formula  case  theory  remark  result
H in a subsurface interstitial site of stepped Rh(211)  1.4 H atoms/nm², lowest-energy site within 2.15 Å below the surface  rev-vdW-DF2  -  maximum host-atom displacement Δr_max 0.09 angstrom; E_strain(host) 0.15 eV
Al₂O₃-covered GaN(0001)  Ga atom (bonded to 1 H at 1.82 Å and 4 N at 1.98 to 2.06 Å; bonded to the added H; 3.4 Å into the GaN from the interface at the Ga face (0001) of GaN) at interstitial H (charge -1; 2.7 Å into the GaN from the interface at the Ga face (0001) of GaN) in a stack  HSE06 ΔSCF  atoms' shifts narrowly missed their lab check; one small model of the interface; the glass has partly ordered  change in the same atom's Ga 2p binding energy on introducing the defect -0.72 eV
a-In–Ga–Zn–O with cation ratio In:Ga:Zn = 2:1:1  O atom (bonded to 1 In, 1 Ga and 1 Zn; 3.72 Å from the defect) at an O vacancy (charge 0; the missing O was bonded to 3 In and 1 Zn; nearest metals In at 1.8 Å, Zn at 2.1 Å, In at 2.3 Å, In at 2.3 Å and Ga at 3.3 Å)  LAK on r2SCAN geometries  such values missed their lab check; a learned potential made the glass  ¹⁷O NMR quadrupolar coupling parameter C_Q 4.51 MHz
Si(110) covered with hydrogen except at the reacting site  band of the Ge-C stretch of CH3 bonded to Ge (one mode per cell) at the reacting site before the step CH3* + H* → CH4(g) (at two bonded surface atoms (Ge-CH3 and Ge-H)), 1.3 nm² supercell  rev-vdW-DF2  -  ω_harm 539 cm⁻¹